We ran PBEsol on HSE06 geometries on a pair made of a Ga antisite on the As site and a B atom occupying a Ga lattice site (GaAs–BGa) in zinc-blende gallium arsenide (charge +1, spin 1/2, about Cs symmetry, nucleus: As with 4 Ga at 2.45 to 2.48 Å, 3.79 Å from the atom with the most spin, mean of 2 alike) (remark: probably depends on the cell's size) and found that its ⁷⁵As nuclear quadrupole coupling constant is 29.0 MHz and its site spin magnetisation (Voronoi-cell integration) is 0.029 electrons.